compound  case  theory  remark  result
4H-SiC  point defect B_C, 4H polytype, charge 0, spin 1/2, on the quasi-cubic site of C, about C1 symmetry, nucleus: Si with 4 C at 1.88 to 1.90 Å, 4.77 Å from the atom with the most spin, mean of 2 alike  PBEsol on HSE06 geometries  rough, as it's sensitive to the k-mesh; the isotropic part lacks core polarization  isotropic part of the ²⁹Si hyperfine tensor 3.51 MHz; ²⁹Si anisotropic hyperfine parameter b (with A∥ = a + 2b) -2.89 MHz
AlMe2Cl adsorbed on GaN(10-10), with one OH on each top Ga and one H on each top N  non-dissociative adsorption, θ = 1.01 nm⁻²  rev-vdW-DF2//r²SCAN+rVV10  not checked against measurements  adsorption energy referenced to half a gas-phase [AlMe2Cl]2 molecule -1.05 eV
amorphous SiO2 with 4.1 OH/nm²  full inhibitor layer of imidazole (bound by imidazole → imidazole*), supercell area 1.45 nm², surface density 4.8 molecules per nm²  rev-vdW-DF2//r²SCAN+rVV10  r2SCAN+rVV10 missed its lab check on layers' densities and losses; one patch of a glass that a learned potential made; the slab has a lower form; this layer may not form  mean energy of reaction per molecule -0.94 eV; reaction energy of putting back the most weakly held molecule -0.73 eV
gaseous WCl5(OH)  name: pentachloro(hydroxo)tungsten  ωB97M-V//ωB97X-D3(BJ)  -  W 5d character of the excess-electron orbital in the relaxed anion 63 %; Cl 3p character of the excess-electron orbital in the relaxed anion 34 %; root-mean-square (RMS) radius of the orbital occupied by the extra electron in the geometry-optimized anion 1.8 Å
short-circuited Pt(110)/wurtzite Al0.67Sc0.33N(0001)/Pt(110) capacitor  8-cation-layer monodomain film, zigzag-chain ordering of the minority cation, abrupt interfaces, face-centered cubic platinum strained to match  PBEsol on r²SCAN+rVV10 geometries  the same calculation in r2SCAN+rVV10 missed its lab check; the electrode is strained by up to 6.5%; includes any change in the interface's bonding  n-type SBH difference between polarization states (away from minus toward the electrode) 0.14 eV
47° asymmetrical (1 -1 0)//(-1 -5 2) grain boundary of CuAl2 (θ phase)  -  DFT-r2SCAN  -  area-normalized excess volume -0.06 Å; shortest aluminum-aluminum distance 2.52 Å; shortest Al–Cu interatomic distance 2.37 Å; shortest copper-copper distance 2.39 Å
the gas-phase dissociation SnMe3(SMe) → SnMe2(SMe) + CH3  -  r²SCAN-D4//ωB97X-D3(BJ)  not checked against measurements  bond dissociation energy at 0 K 2.57 eV
1,4-di-tert-butyl-1,4-diazabutadiene adsorbed on hydroxylated α-Al2O3(0001), with 15.3 bridging OH per nm²  non-dissociative adsorption, θ = 0.73 nm⁻²  r²SCAN+rVV10  -  sum of the net atomic Bader charges over the adsorbate 0.01 e; VL shift upon adsorption 0.05 eV